Computed values

transition-state theory on rev-vdW-DF2//r²SCAN+rVV10 (no better than guessing on published processes) predicts that the initial uptake of RuO4 after the inhibitor 1,2,4-triazole (100 Pa; a layer with a one-molecule gap in each cell wherever it stays) on adsorbate-free TiN(100) paired with non-crystalline SiO₂ bearing 4.1 OH per square nanometre (under 10 Pa of precursor) (remark: this method missed its lab check on sticking probabilities; first steps on ideal surfaces, not a film's selectivity; one patch of a glass that a learned potential made; the limits are for a further step that takes 1 s or no time; the slab has a lower form; this approach missed its lab check on selectivity; uptake on TiN(100) may be too high) has a log₁₀ of uptake rate on TiN(100) over SiO₂ (lower limit, 150 °C) of 12.2, a log₁₀ of uptake rate on TiN(100) over SiO₂ (lower limit, 250 °C) of 10.7, a log₁₀ of uptake rate on TiN(100) over SiO₂ (lower limit, 350 °C) of 9.6, an upper limit of lg(R_TiN(100)/R_SiO₂) at T = 150 °C of 24.7, an upper limit of lg(R_TiN(100)/R_SiO₂) at T = 250 °C of 23.1 and an upper limit of lg(R_TiN(100)/R_SiO₂) at T = 350 °C of 21.9.